Simulation summary

[HSE06] Ba3Tl2P4 [C2/c]: computed band gap = 1.25 eV
[HSE06] Ba5Nb2O9(O2) [C2/c]: computed band gap = 4.23 eV
[HSE06] Ag₃₂Cu₁₅Ga₂O₄(PO₄)₁₅ [P1, no. 1]: computed band gap = 1.28 eV
[r2SCAN] titanium nickel silicide Ti₂Ni₃Si [P6₃/mmc, no. 194]: computed band gap = 0.00 eV
[HSE06] NaLaOTe [P4/nmm]: computed band gap = 2.88 eV
[r2SCAN+rVV10] KHTeO₃ [P2₁/c, no. 14]: computed band gap = 2.80 eV
[HSE06] MgCdPtO4 [Imma]: computed band gap = 2.69 eV
[r2SCAN] Bi2Ti2O7 [P41212]: computed band gap = 2.91 eV; vs experimental value: Bi2Ti2O7 (pyrochlore, Fd-3m): band gap 2.8 eV (approximate)